Calculated properties

## baddeleyite-type hafnia, Cr-for-Hf substitution, q = +1, S = 1/2, approximately C1 symmetry
DD-PBE0 on HSE06 geometries results
sum of Cr atomic spin populations: 1.19 electrons
sum of Hf atomic spin populations: 0.02 electrons
sum of O atomic spin populations: -0.20 electrons